Simulation summary

compound  space group  case  method  remark  surface energy [J/m2]
CaY5Se6 (calcium yttrium selenide)  C2/m, no. 12  (010) face, film thickness 6.0 Å  r2SCAN  -  1.0
Nb3V4Sn2  P-3m1  (11-20) surface, 4.5 Å film  r²SCAN+SOC  doubtful: it includes the strain energy of another functional's geometry  1.9
TlInTiF6 (thallium indium titanium fluoride)  Cm, no. 8  (010) face, film thickness 9.1 Å  r²SCAN+rVV10+SOC  doubtful: it includes the strain energy of another functional's geometry  0.2
intermetallic MgSc2Zn(110) slab  P4/mmm, no. 123  film thickness 7.0 Å  PET-OMAD-S (machine-learned potential)  -  1.2
PbO2 (lead oxide)  Pnma, no. 62  (100) face, film thickness 16.3 Å  WC  -  0.6
Ga5PSb4(100) slab  Imm2, no. 44  film thickness 6.3 Å  PET-MAD-S 1.6 (machine-learned potential)  -  0.6
In4GaP4As(100) slab  Imm2, no. 44  film thickness 4.1 Å  r²SCAN+D3(BJ)  -  0.7
HfTi4C2N3(001) slab  C2/m, no. 12  film thickness 9.7 Å  PET-OMAD-S (machine-learned potential)  -  2.8
Sc2Mn2Ga2C (scandium manganese gallium carbide)  C2/m, no. 12  (010) face, film thickness 4.9 Å  r2SCAN  doubtful: the reference from which the result counts may be unsound  1.6
NaLuO2 (sodium lutetium oxide)  R-3m, no. 166  (10-10) face, film thickness 5.7 Å  r2SCAN  -  2.1
intermetallic CaY2Cu(110) slab  P4/mmm, no. 123  film thickness 12.4 Å  r2SCAN  -  0.8
YCuBC(100) slab  P4/nmm, no. 129  film thickness 3.5 Å  PBEsol  -  2.0